[OFR2] LaAg4Sn (F-43m), neutral point defect V_{La}, 24-atom cell, chemical potentials of the pure elements (remark: doubtful: it includes the strain energy of another functional's geometry): E_form = 1.91 eV